According to transition-state theory on r2SCAN+rVV10, the reaction O-H* + SbBr3 → O-SbBr2* + HBr (first ligand exchange) on hydroxylated (101) surface of α-cristobalite SiO2, 4.9 OH nm⁻², all single silanols (1.63 nm² cell) (remark: this method missed its lab check on barriers; a higher saddle may lie on the way; the products lie above the transition state) has a decadic logarithm of the rate per available site in 1/s, from the gas phase over the barrier, at 1 Torr and 100 °C of -0.4, a decadic logarithm of the rate per available site in 1/s, from the gas phase over the barrier, at 1 Torr and 200 °C of -0.3, a decadic logarithm of the rate per available site in 1/s, from the gas phase over the barrier, at 1 Torr and 300 °C of -0.2, a decadic logarithm of the rate per available site in 1/s, from the gas phase over the barrier, at 1 Torr and 400 °C of -0.1, a log10 k (s⁻¹) for barrier crossing from the adsorbed state, 100 °C of 3.4 and a log10 k (s⁻¹) for barrier crossing from the adsorbed state, 200 °C of 5.3. At the LAK on r2SCAN geometries level, an O atom (neighbours Ga at 1.84 Å (which has 4 O), Ga at 1.86 Å (4 O), Ga at 2.00 Å (4 O); 3.69 Å from the defect) at interstitial H (charge -1; as H on metal; nearest metals Ga at 1.7 Å, Zn at 1.8 Å, Ga at 2.7 Å, Ga at 3.1 Å and In at 3.2 Å) in amorphous oxide with a metal composition of In:Ga:Zn = 2:3:1 (remark: such values missed their lab check; a learned potential made the glass; usually not the lowest form at this charge) shows a nuclear quadrupole coupling constant C_Q of ¹⁷O of 4.58 MHz and a quadrupolar asymmetry of 0.71.